First-principles data

| Compound | Space group | Case | Method | Remark | Result |
|---|---|---|---|---|---|
| monoclinic calcium nickel oxide Ca2Ni3O8 | C2/m, no. 12 | - | the filling of voids (a learned potential's choice of filling) | - | Li atoms taken up per formula unit 1 |
| Sc3AsTe3 | P21/m | - | r2SCAN+rVV10 | - | formation energy -1.44 eV/atom |
| wurtzite zinc sulphide | - | point defect H_i | r2SCAN, against HSE06's band edges | - | defect's donor level, below the conduction-band bottom 1.30 eV; defect's deepest level, from the nearer band edge 1.30 eV; defect's acceptor level, above the valence-band top 2.14 eV; formation energy of interstitial H⁺ at the valence-band top 0.38 eV |
| cubic ordered Mg0.25Cd0.75Te | P-43m, no. 215 | point defect Ge_Te | the study of a defect (r2SCAN+rVV10, along one configuration coordinate) | - | width of the defect's emission band at half its height, at 300 K 0.32 eV; defect's Huang-Rhys factor 19.8 |
| tetragonal Cr-Au compound CrAu4 | I4/m, no. 87 | - | r²SCAN | - | formation energy -0.08 eV/atom |
| rhombohedral Ni3 O8 Sb1 Zn2(01-12) | R-3m, no. 166 | - | r²SCAN | - | surface energy 1.39 J/m2 |
| Gd2W4O15 | P-1 | - | r²SCAN | - | density 6.66 g/cm³; energy above competing phases 13 meV/atom; cohesive energy 6.65 eV/atom |
| hexagonal dysprosium gold germanide DyAuGe(20-23) | P6_3mc, no. 186 | - | r²SCAN | - | surface energy 1.28 J/m2 |
| L11 NiCu | R-3m | - | r²SCAN | - | volume 10.8 Å³/atom |
| monoclinic iron niobium telluride FeNbTe3 | P2_1/m, no. 11 | double counting: following, kelvin: 600 | r2SCAN+DMFT at 600 K | - | magnetic ions' share of the states at the poorer edge of the gap by DMFT, taken as 0 if there is no gap or a wide band sets it 0.00 % |
| Cd4Zn11CrSe16 | I222 | - | r²SCAN | the magnetic order is undecided | largest atomic moment 3.45 μB; magnetisation 0.06 T; lead of parallel spins over the best other order -1 meV per magnetic atom |
| orthorhombic magnesium zinc sulfide MgZn2S3(100) | Cmc2_1, no. 36 | - | r²SCAN | - | ionization energy 6.77 eV |